bare Cu(111) versus aminated monoclinic HfO2(001), with 3.8 bridging NH2 and 3.8 bridging OH per nm², initial uptake of HfCl4 with no inhibitor, precursor at 10 Pa by transition-state theory on rev-vdW-DF2//r2SCAN+rVV10 (no better than guessing on published processes) (remark: this method missed its lab check on sticking probabilities; first steps on ideal surfaces, not a film's selectivity; the limits are for a further step that takes 1 s or no time; the slab has a lower form; this approach missed its lab check on selectivity; uptake on nitrided HfO2 may be too high) => lower limit of log10 of the uptake rate on Cu(111) over that on nitrided HfO2 (150 °C) -8.8, lower limit of log10 of the uptake rate on Cu(111) over that on nitrided HfO2 (250 °C) -10.2, lower limit of log10 of the uptake rate on Cu(111) over that on nitrided HfO2 (350 °C) -11.1, upper limit of log10 of the uptake rate on Cu(111) over that on nitrided HfO2 (150 °C) 0.0, upper limit of log10 of the uptake rate on Cu(111) over that on nitrided HfO2 (250 °C) 0.0, upper limit of log10 of the uptake rate on Cu(111) over that on nitrided HfO2 (350 °C) -0.1